DFT results

| Crystal | Case | Functional | Remark | Distance between Fe and the closest atom [Å] |
|---|---|---|---|---|
| Fe interstitial in hydrogenated amorphous silicon nitride (a-SiN:H, 20 at.% H) | for q = +1, averaged over cells with only the lowest-energy site of each counted | r2SCAN meta-GGA | this method missed its lab check; the glass is a bond-switching model | 1.76 |